Calculated properties

At the r²SCAN level, MgP2 [Pna2_1, No. 33] shows an E_f of -0.48 eV per atom.
According to r²SCAN, Cu2O [Fd-3m, No. 227] has an E_f of -0.27 eV per atom. Experiment gives Cu2O (cubic, Pn-3m) a formation enthalpy of -166.7 kJ/mol (298 K).
According to PBEsol, Ru2TiGe [P4/mmm, No. 123] has an E_f of -0.65 eV per atom.
According to PBEsol, ordered Sc0.5Al0.5N [P2/m, No. 10] has an E_f of -1.64 eV per atom.
According to LDA, MgIn2O4 [P21/m] (remark: doubtful: it includes the strain energy of another functional's geometry) has an E_f of -2.06 eV per atom.
According to LDA, AlIrZrMg [F-43m, No. 216] has an E_f of -0.68 eV per atom.
According to r²SCAN, Sr2SiF8 [C2/m, No. 12] has an E_f of -3.89 eV per atom.
At the LDA level, H2AlI5 [P1, No. 1] shows an E_f of -0.66 eV per atom.
According to MACE-MPA-0 (machine-learned potential), Sc6As2PSb3 [C2/m, No. 12] has an E_f of -1.16 eV per atom.
According to HSE06, K2SrSiS3Se [P1, No. 1] has an E_f of -1.41 eV per atom.
At the PBEsol level, SnInV4C2 [P-6m2, No. 187] shows an E_f of -0.43 eV per atom.
At the r²SCAN level, BiLiSr [P-6m2, No. 187] shows an E_f of -0.90 eV per atom.
According to PBEsol, GaSc2YN [P4/mmm, No. 123] has an E_f of -1.17 eV per atom.
According to PET-OMAD-S (machine-learned potential), CuNb2CS2 [P3m1, No. 156] has an E_f of -0.80 eV per atom.
At the r²SCAN level, CuZnCaGe2 [I-4m2, No. 119] shows an E_f of -0.42 eV per atom.
At the PBEsol level, Cs3AgO [P63/mmc] shows an E_f of -0.61 eV per atom.
According to MACE-MPA-0 (machine-learned potential), LiO [P4_2/mmc, No. 131] has an E_f of -1.23 eV per atom. Experiment gives Li2O2 (P63/mmc) a formation enthalpy of -151.2 kcal/mol (298 K).
According to HSE06, TaTiBa2O6 [Fm-3m, No. 225] has an E_f of -3.12 eV per atom.
At the RPA@r2SCAN level, AlAuTi [F-43m, No. 216] shows an E_f of -0.42 eV per atom.
At the PET-OMat-S+D3(BJ) (machine-learned potential) level, Na2InRhCl6 [R3] shows an E_f of -1.31 eV per atom.
At the r2SCAN+SOC level, Ti2ScMgN [P4/mmm, No. 123] shows an E_f of -0.81 eV per atom.
According to rVV10, V3CrSe8 [P-3m1] (remark: doubtful) has an E_f of -0.58 eV per atom.
At the r2SCAN+D4 level, GaCuBe2S4 [I-42m, No. 121] shows an E_f of -1.01 eV per atom.
According to HSE06, ZnNi2Mo [P4/mmm, No. 123] has an E_f of -0.05 eV per atom.
According to r²SCAN, PdSnTe2 [R-3m] has an E_f of -0.25 eV per atom.
At the r²SCAN level, BaHSI [P6_3mc, No. 186] shows an E_f of -1.56 eV per atom.
At the r²SCAN level, InCu2Ca2 [Immm, No. 71] shows an E_f of -0.29 eV per atom.
According to r²SCAN, NiPt2Mg [Cmmm, No. 65] has an E_f of -0.50 eV per atom.
At the HSE06 level, Pt2B [P63/mmc] shows an E_f of -0.27 eV per atom.
At the vdW-DF3-opt1 level, Al3AgTi2 [Cmmm, No. 65] shows an E_f of -0.36 eV per atom.
At the r²SCAN level, NbScO4 [F-43m, No. 216] shows an E_f of -3.13 eV per atom.
At the PBEsol level, GaHf2C [R-3m, No. 166] shows an E_f of -0.80 eV per atom.